Relaxed structures from a DFT study of aniline adsorbed on hydroxylated monoclinic ZrO2(001), with 7.5 bridging OH per nm²

They can include metastable forms and reference structures, such as a clean host or a free molecule. Learned potentials proposed many of the starting structures, and made any amorphous part.

A slab (C6H23NO72Zr32), relaxed in r2SCAN+rVV10 with the first 36 atoms held:
134
Lattice="10.2553 0 0 0 10.4642 0 0 0 33" pbc="T T F"
H 3.344 1.965 5.001
H 8.471 1.965 5.001
H 3.344 7.197 5
H 8.47 7.197 5.002
O 3.894 1.322 5.456
O 9.021 1.323 5.457
O 3.893 6.554 5.456
O 9.021 6.554 5.457
H 0.603 0.282 5.557
H 5.73 0.278 5.562
H 0.602 5.511 5.561
H 5.73 5.51 5.561
O 4.349 3.903 5.783
O 9.478 3.904 5.783
O 4.349 9.136 5.783
O 9.477 9.136 5.783
O 1.222 0.825 6.076
O 6.349 0.824 6.078
O 1.222 6.057 6.077
O 6.349 6.056 6.077
Zr 3.026 5.014 6.702
Zr 8.153 5.014 6.702
Zr 3.026 10.246 6.702
Zr 8.154 10.246 6.702
Zr 5.121 2.435 6.93
Zr 10.249 2.435 6.93
Zr 5.122 7.667 6.93
Zr 10.249 7.667 6.93
O 1.74 3.493 7.247
O 6.868 3.492 7.246
O 1.74 8.725 7.247
O 6.868 8.724 7.247
O 3.649 1.244 8.036
O 8.777 1.244 8.037
O 3.649 6.476 8.036
O 8.777 6.476 8.037
O 4.067 3.926 8.34
O 9.2 3.925 8.337
O 4.067 9.156 8.34
O 9.199 9.157 8.334
O 0.861 1.639 8.844
O 0.861 6.871 8.849
O 5.983 1.649 8.852
O 5.982 6.882 8.851
Zr 2.493 2.803 9.243
Zr 7.626 2.802 9.238
Zr 2.496 8.032 9.242
Zr 7.627 8.032 9.237
Zr 4.755 0.224 9.675
Zr 9.887 0.222 9.672
Zr 4.758 5.455 9.675
Zr 9.892 5.451 9.681
O 1.317 4.283 10.005
O 6.455 4.304 9.97
O 1.312 9.514 9.995
O 6.446 9.525 9.976
O 3.181 1.342 10.631
O 8.317 1.336 10.625
O 3.185 6.571 10.634
O 8.317 6.567 10.63
O 3.663 3.884 10.927
O 8.795 3.874 10.918
O 3.653 9.113 10.926
O 8.787 9.107 10.911
O 0.403 0.923 11.565
O 5.511 0.903 11.57
O 0.4 6.149 11.584
O 5.518 6.138 11.578
Zr 2.107 4.996 11.899
Zr 7.217 4.983 11.869
Zr 2.091 10.223 11.879
Zr 7.218 10.23 11.86
Zr 4.343 2.427 12.309
Zr 9.485 2.424 12.31
Zr 4.343 7.65 12.311
Zr 9.461 7.649 12.305
O 6.053 3.477 12.61
O 0.902 3.538 12.691
O 0.871 8.782 12.685
O 6.014 8.773 12.656
O 2.765 1.296 13.229
O 7.907 1.292 13.214
O 2.764 6.542 13.239
O 7.875 6.523 13.222
O 3.24 3.996 13.531
O 8.354 3.98 13.498
O 3.213 9.213 13.524
O 8.336 9.217 13.484
O 5.067 1.764 14.318
O 10.206 1.761 14.33
O 10.143 7.024 14.336
O 5.045 7.053 14.315
Zr 1.731 2.778 14.613
Zr 6.846 2.757 14.578
Zr 1.682 8.006 14.608
Zr 6.838 8.028 14.578
Zr 3.806 0.216 14.849
Zr 8.935 0.211 14.848
Zr 8.905 5.442 14.859
Zr 3.804 5.503 14.926
O 5.707 4.458 15.201
O 0.477 4.427 15.411
O 5.671 9.694 15.377
O 0.509 9.682 15.452
H 1.12 5.122 15.704
H 6.306 5.082 15.654
O 2.238 6.465 15.749
H 1.149 10.4 15.684
O 2.376 1.216 15.778
O 7.59 1.293 15.782
O 7.518 6.524 15.79
H 6.289 10.308 15.823
O 3.021 3.816 16.013
O 8.067 3.874 16.088
O 3.027 9.039 16.076
O 8.101 9.092 16.06
H 8.649 3.217 16.481
H 8.666 8.438 16.477
H 2.582 9.316 16.882
H 2.933 3.726 16.966
H 5.681 6.537 16.985
N 4.678 6.371 17.065
H 4.175 7.258 17.063
H 6.243 4.488 18.069
C 4.366 5.533 18.166
H 2.404 6.354 18.436
C 5.279 4.556 18.563
C 3.115 5.609 18.776
C 4.934 3.662 19.568
C 2.782 4.708 19.78
H 5.647 2.904 19.869
C 3.687 3.73 20.179
H 1.807 4.771 20.249
H 3.422 3.028 20.96

A slab (C6H23NO72Zr32), relaxed in r2SCAN+rVV10 with the first 36 atoms held:
134
Lattice="10.2553 0 0 0 10.4642 0 0 0 33" pbc="T T F"
H 3.344 1.965 5.001
H 8.471 1.965 5.001
H 3.344 7.197 5
H 8.47 7.197 5.002
O 3.894 1.322 5.456
O 9.021 1.323 5.457
O 3.893 6.554 5.456
O 9.021 6.554 5.457
H 0.603 0.282 5.557
H 5.73 0.278 5.562
H 0.602 5.511 5.561
H 5.73 5.51 5.561
O 4.349 3.903 5.783
O 9.478 3.904 5.783
O 4.349 9.136 5.783
O 9.477 9.136 5.783
O 1.222 0.825 6.076
O 6.349 0.824 6.078
O 1.222 6.057 6.077
O 6.349 6.056 6.077
Zr 3.026 5.014 6.702
Zr 8.153 5.014 6.702
Zr 3.026 10.246 6.702
Zr 8.154 10.246 6.702
Zr 5.121 2.435 6.93
Zr 10.249 2.435 6.93
Zr 5.122 7.667 6.93
Zr 10.249 7.667 6.93
O 1.74 3.493 7.247
O 6.868 3.492 7.246
O 1.74 8.725 7.247
O 6.868 8.724 7.247
O 3.649 1.244 8.036
O 8.777 1.244 8.037
O 3.649 6.476 8.036
O 8.777 6.476 8.037
O 4.069 3.926 8.335
O 9.198 3.925 8.335
O 4.066 9.157 8.342
O 9.202 9.158 8.336
O 0.862 1.638 8.848
O 0.859 6.872 8.845
O 5.981 1.65 8.853
O 5.983 6.88 8.853
Zr 2.498 2.8 9.239
Zr 7.626 2.799 9.237
Zr 2.492 8.035 9.244
Zr 7.627 8.033 9.238
Zr 4.758 0.223 9.677
Zr 9.895 0.219 9.68
Zr 4.756 5.455 9.675
Zr 9.884 5.454 9.673
O 1.31 4.281 9.991
O 6.446 4.294 9.979
O 1.319 9.516 10.007
O 6.454 9.534 9.97
O 3.183 1.336 10.636
O 8.319 1.334 10.628
O 3.183 6.573 10.629
O 8.313 6.566 10.626
O 3.658 3.873 10.909
O 8.784 3.875 10.913
O 3.662 9.116 10.935
O 8.797 9.104 10.915
O 0.4 0.918 11.585
O 5.517 0.901 11.578
O 5.506 6.131 11.584
O 0.401 6.156 11.564
Zr 2.095 4.993 11.868
Zr 7.214 4.991 11.867
Zr 2.106 10.23 11.904
Zr 7.219 10.217 11.864
Zr 4.339 2.416 12.309
Zr 9.46 2.418 12.306
Zr 4.344 7.665 12.316
Zr 9.488 7.655 12.306
O 6.054 8.717 12.618
O 6.018 3.52 12.655
O 0.863 3.558 12.684
O 0.902 8.77 12.69
O 2.765 1.313 13.246
O 7.876 1.288 13.219
O 2.763 6.532 13.225
O 7.913 6.521 13.216
O 3.212 3.988 13.472
O 8.334 3.979 13.492
O 8.357 9.211 13.491
O 3.233 9.239 13.55
O 5.051 1.796 14.338
O 10.146 1.79 14.332
O 5.069 7.021 14.33
O 10.214 6.992 14.343
Zr 1.692 2.771 14.588
Zr 6.834 2.779 14.592
Zr 1.728 8.024 14.623
Zr 6.862 7.987 14.575
Zr 8.921 0.206 14.849
Zr 3.818 5.443 14.825
Zr 8.939 5.436 14.85
Zr 3.796 0.276 14.962
O 5.701 4.495 15.324
O 5.687 9.657 15.255
O 0.503 9.671 15.401
O 0.496 4.428 15.459
H 6.311 10.321 15.616
H 1.128 10.359 15.743
O 2.247 1.234 15.768
O 7.527 1.265 15.78
H 1.148 5.062 15.818
H 6.312 5.123 15.762
O 2.488 6.533 15.792
O 7.586 6.512 15.783
O 3.016 3.816 15.943
O 8.104 3.846 16.076
O 2.981 9.091 16.139
O 8.09 9.094 16.074
H 8.727 3.205 16.429
H 3.543 8.361 16.423
H 8.669 8.441 16.476
H 2.998 3.635 16.889
N 4.646 0.714 17.329
H 5.631 0.471 17.351
H 6.375 2.689 17.69
H 4.1 10.402 17.691
C 4.404 1.913 18.048
C 5.402 2.879 18.13
H 2.377 1.402 18.536
C 3.154 2.152 18.619
C 5.143 4.093 18.751
H 5.924 4.843 18.788
C 2.906 3.368 19.247
C 3.894 4.348 19.308
H 1.931 3.553 19.681
H 3.692 5.298 19.786

A slab (C6H23NO72Zr32), relaxed in r2SCAN+rVV10 with the first 36 atoms held:
134
Lattice="10.2553 0 0 0 10.4642 0 0 0 33" pbc="T T F"
H 3.344 1.965 5.001
H 8.471 1.965 5.001
H 3.344 7.197 5
H 8.47 7.197 5.002
O 3.894 1.322 5.456
O 9.021 1.323 5.457
O 3.893 6.554 5.456
O 9.021 6.554 5.457
H 0.603 0.282 5.557
H 5.73 0.278 5.562
H 0.602 5.511 5.561
H 5.73 5.51 5.561
O 4.349 3.903 5.783
O 9.478 3.904 5.783
O 4.349 9.136 5.783
O 9.477 9.136 5.783
O 1.222 0.825 6.076
O 6.349 0.824 6.078
O 1.222 6.057 6.077
O 6.349 6.056 6.077
Zr 3.026 5.014 6.702
Zr 8.153 5.014 6.702
Zr 3.026 10.246 6.702
Zr 8.154 10.246 6.702
Zr 5.121 2.435 6.93
Zr 10.249 2.435 6.93
Zr 5.122 7.667 6.93
Zr 10.249 7.667 6.93
O 1.74 3.493 7.247
O 6.868 3.492 7.246
O 1.74 8.725 7.247
O 6.868 8.724 7.247
O 3.649 1.244 8.036
O 8.777 1.244 8.037
O 3.649 6.476 8.036
O 8.777 6.476 8.037
O 4.066 3.925 8.342
O 9.201 3.926 8.336
O 4.069 9.158 8.335
O 9.198 9.157 8.335
O 0.859 1.64 8.845
O 0.861 6.87 8.848
O 5.983 1.649 8.854
O 5.981 6.881 8.852
Zr 2.492 2.803 9.244
Zr 7.627 2.801 9.238
Zr 2.498 8.032 9.239
Zr 7.626 8.031 9.237
Zr 4.756 0.223 9.675
Zr 9.884 0.221 9.673
Zr 4.758 5.455 9.676
Zr 9.895 5.451 9.68
O 1.318 4.283 10.007
O 6.454 4.303 9.969
O 1.31 9.513 9.991
O 6.445 9.526 9.979
O 3.182 1.341 10.629
O 8.313 1.334 10.626
O 3.183 6.568 10.636
O 8.318 6.566 10.628
O 3.662 3.883 10.935
O 8.796 3.871 10.916
O 3.657 9.105 10.909
O 8.784 9.107 10.913
O 0.401 0.924 11.564
O 5.506 0.899 11.582
O 0.4 6.15 11.586
O 5.517 6.134 11.576
Zr 2.106 4.998 11.904
Zr 7.218 4.984 11.864
Zr 2.094 10.224 11.868
Zr 7.214 10.223 11.866
Zr 4.342 2.432 12.315
Zr 9.488 2.423 12.307
Zr 4.338 7.648 12.309
Zr 9.459 7.65 12.306
O 6.054 3.483 12.616
O 0.901 3.538 12.691
O 0.861 8.79 12.685
O 6.016 8.754 12.655
O 2.762 1.299 13.226
O 7.914 1.288 13.215
O 2.764 6.545 13.245
O 7.874 6.52 13.22
O 3.233 4.006 13.55
O 8.356 3.98 13.491
O 3.211 9.219 13.474
O 8.333 9.211 13.491
O 5.07 1.784 14.327
O 10.214 1.759 14.343
O 5.051 7.027 14.333
O 10.142 7.022 14.334
Zr 1.728 2.793 14.625
Zr 6.861 2.751 14.573
Zr 1.69 8.002 14.588
Zr 6.832 8.012 14.59
Zr 3.816 0.21 14.826
Zr 8.938 0.203 14.85
Zr 8.917 5.438 14.851
Zr 3.796 5.509 14.962
O 5.683 4.416 15.251
O 5.695 9.723 15.33
O 0.5 4.439 15.401
O 0.493 9.659 15.461
H 6.311 5.075 15.613
H 1.126 5.127 15.743
O 2.489 1.304 15.794
O 7.585 1.277 15.782
O 2.246 6.465 15.765
O 7.518 6.494 15.783
H 1.145 10.293 15.819
H 6.309 10.352 15.764
O 3.009 9.049 15.946
O 2.981 3.864 16.141
O 8.087 3.86 16.073
O 8.099 9.076 16.075
H 3.538 3.134 16.43
H 8.719 8.435 16.434
H 8.665 3.208 16.479
H 2.97 8.887 16.894
H 5.724 5.881 17.256
N 4.714 5.993 17.293
H 4.297 5.153 17.681
H 6.276 8.096 17.735
C 4.371 7.147 18.045
C 5.286 8.189 18.169
H 2.388 6.458 18.486
C 3.099 7.266 18.605
C 4.92 9.358 18.823
H 5.636 10.168 18.898
C 2.745 8.436 19.265
C 3.648 9.491 19.369
H 1.752 8.527 19.691
H 3.358 10.405 19.873

A slab (C6H23NO72Zr32), relaxed in r2SCAN+rVV10 with the first 36 atoms held:
134
Lattice="10.2553 0 0 0 10.4642 0 0 0 33" pbc="T T F"
H 3.344 1.965 5.001
H 8.471 1.965 5.001
H 3.344 7.197 5
H 8.47 7.197 5.002
O 3.894 1.322 5.456
O 9.021 1.323 5.457
O 3.893 6.554 5.456
O 9.021 6.554 5.457
H 0.603 0.282 5.557
H 5.73 0.278 5.562
H 0.602 5.511 5.561
H 5.73 5.51 5.561
O 4.349 3.903 5.783
O 9.478 3.904 5.783
O 4.349 9.136 5.783
O 9.477 9.136 5.783
O 1.222 0.825 6.076
O 6.349 0.824 6.078
O 1.222 6.057 6.077
O 6.349 6.056 6.077
Zr 3.026 5.014 6.702
Zr 8.153 5.014 6.702
Zr 3.026 10.246 6.702
Zr 8.154 10.246 6.702
Zr 5.121 2.435 6.93
Zr 10.249 2.435 6.93
Zr 5.122 7.667 6.93
Zr 10.249 7.667 6.93
O 1.74 3.493 7.247
O 6.868 3.492 7.246
O 1.74 8.725 7.247
O 6.868 8.724 7.247
O 3.649 1.244 8.036
O 8.777 1.244 8.037
O 3.649 6.476 8.036
O 8.777 6.476 8.037
O 4.069 3.926 8.337
O 9.197 3.925 8.338
O 4.069 9.157 8.339
O 9.197 9.157 8.339
O 0.862 1.637 8.844
O 5.987 1.642 8.849
O 0.861 6.87 8.845
O 5.986 6.876 8.848
Zr 2.496 2.801 9.239
Zr 7.625 2.801 9.241
Zr 2.496 8.032 9.241
Zr 7.625 8.032 9.24
Zr 4.759 0.222 9.676
Zr 9.886 0.224 9.676
Zr 4.758 5.455 9.675
Zr 9.886 5.455 9.677
O 1.31 4.279 9.998
O 6.447 4.294 9.984
O 1.311 9.513 9.997
O 6.441 9.515 9.993
O 3.186 1.337 10.629
O 8.315 1.337 10.629
O 3.187 6.569 10.628
O 8.315 6.569 10.628
O 3.661 3.878 10.916
O 8.791 3.878 10.923
O 3.659 9.11 10.922
O 8.787 9.111 10.924
O 0.404 0.931 11.567
O 5.523 0.915 11.57
O 0.402 6.161 11.569
O 5.524 6.152 11.575
Zr 2.095 4.994 11.877
Zr 7.221 4.992 11.874
Zr 2.092 10.226 11.877
Zr 7.221 10.226 11.876
Zr 4.345 2.424 12.307
Zr 9.482 2.427 12.316
Zr 4.348 7.658 12.314
Zr 9.473 7.656 12.314
O 6.026 3.521 12.652
O 0.879 3.559 12.698
O 0.872 8.793 12.691
O 6.01 8.783 12.688
O 2.767 1.301 13.228
O 7.901 1.295 13.224
O 2.769 6.535 13.224
O 7.893 6.527 13.222
O 3.22 3.993 13.491
O 8.345 3.98 13.506
O 3.212 9.221 13.501
O 8.34 9.214 13.509
O 5.073 1.769 14.329
O 10.204 1.77 14.341
O 5.067 7.024 14.341
O 10.197 7 14.332
Zr 1.739 2.776 14.622
Zr 6.843 2.776 14.594
Zr 1.717 8.019 14.617
Zr 6.841 8.02 14.616
Zr 3.805 0.216 14.863
Zr 8.935 0.221 14.859
Zr 8.939 5.447 14.853
Zr 3.795 5.465 14.862
O 5.672 4.462 15.313
O 0.503 4.423 15.439
O 0.505 9.663 15.435
O 5.655 9.687 15.422
H 6.274 5.103 15.738
O 2.436 1.282 15.789
O 7.584 1.309 15.791
O 2.425 6.543 15.781
O 7.598 6.541 15.783
H 1.135 5.024 15.882
H 1.136 10.27 15.873
H 6.28 10.303 15.855
O 2.987 3.875 16.029
O 8.075 3.887 16.1
O 2.975 9.11 16.072
O 8.095 9.118 16.097
H 8.67 3.228 16.469
H 8.691 8.466 16.477
H 3.482 8.465 16.579
H 3.517 3.43 16.713
H 6.497 5.421 17.752
H 6.163 7.846 17.924
C 5.551 5.805 18.118
H 5.646 3.251 18.162
C 5.362 7.179 18.227
N 4.689 3.54 18.314
C 4.54 4.923 18.505
C 4.173 7.689 18.736
H 4.03 8.758 18.836
H 4.24 2.973 19.018
C 3.34 5.438 19.003
C 3.166 6.807 19.122
H 2.539 4.759 19.276
H 2.229 7.192 19.507
